Compound  System  Theory  Remark  Fraction of the surface covered by the molecules' van der Waals spheres  Diameter of the widest opening [Å]  Mean height of the molecules' top atoms above the surface [Å]
pristine (100) surface of TiN  inhibitor layer of CF3COOH (bound by CF3COOH → C2O2F3* + ½ H2), in-plane cell area 1.78 nm², areal density of 0.6 molecules/nm²  r²SCAN+rVV10  -  0.10  13.7  4.7
bare Ru(0001) surface  inhibitor layer of CF3COOH (bound by CF3COOH → C2O2F3* + ½ H2), in-plane cell area 1.57 nm², areal density of 0.6 molecules/nm²  r²SCAN+rVV10  -  0.12  10.9  4.7
a-SiO2 (4.1 OH/nm²)  inhibitor layer of benzaldehyde (bound by benzaldehyde + H* → C7H7O*), in-plane cell area 1.45 nm², areal density of 0.7 molecules/nm²  r²SCAN+rVV10  one patch of a glass that a learned potential made; the slab has a lower form; this layer may not form  0.27  9.3  1.8
bare W(110)  inhibitor layer of butanal (bound by butanal → C4H7O* + ½ H2), 1.48 nm² cell, 0.7 molecules per nm²  r²SCAN+rVV10  -  0.19  9.1  4.8
bare Mo(110) surface  inhibitor layer of butanal (bound by butanal → C4H7O* + ½ H2), in-plane cell area 1.54 nm², areal density of 0.7 molecules/nm²  r²SCAN+rVV10  -  0.18  9.4  4.8
clean, unfunctionalized surface of amorphous HfO2  full inhibitor layer of aniline (bound by aniline → C6H6N* + H*), in-plane cell area 1.19 nm², areal density of 1.7 molecules/nm²  r²SCAN+rVV10  one patch of a glass that a learned potential made; some protons have moved  0.60  4.1  3.0